With r2SCAN+SOC, we obtain for the (11-20) surface of AuPdSn2 in P-3m1 (8.5 Å film) a calculated energy band gap of 0.00 eV. With HSEsol, we obtain for the Al$_2$AsP (11$\bar{2}$0) surface in R3m, #160 (4.0 Å film) a calculated energy band gap of 2.81 eV. Calculations on a thin (010)-oriented layer of Ag$_2$InSn (about 10 Å thick (on the ordered crystal's own axes), with Au for the outermost In) with r2SCAN yield a calculated energy band gap of 0.00 eV. Calculations on InSbSe3 in R3m with HSE06@PBE yield a calculated energy band gap of 0.74 eV. Measurements on InSbSe3 (α, orthorhombic) find a band gap of 1.1 eV.